formula; system; method; remark; log10 of the rate constant of crossing the barrier in s⁻¹ (from the adsorbed state, 100 °C); log10 of the rate constant of crossing the barrier in s⁻¹ (from the adsorbed state, 200 °C); log10 of the rate constant of crossing the barrier in s⁻¹ (from the adsorbed state, 300 °C); log10 of the rate constant of crossing the barrier in s⁻¹ (from the adsorbed state, 400 °C)
silanol-terminated SiO2(101) in the α-cristobalite structure, α_OH = 4.9 OH/nm² (single silanols only); "reaction O-Co(C5H5)* + H2S → O-Co(SH)* + CpH (co-reactant's ligand exchange; following O-H* + CoCp2 → O-Co(C5H5)* + CpH; the grafted Co is bonded to one O and one OH of the surface), surface cell area 1.63 nm²"; transition-state theory on HSE06-D3(BJ)//r2SCAN+rVV10; "r2SCAN+rVV10 missed its lab check on barriers; a higher saddle may lie on the way; a spin crossing wasn't calculated; the reference surface isn't in its lowest form"; -0.2; 2.5; 4.3; 5.5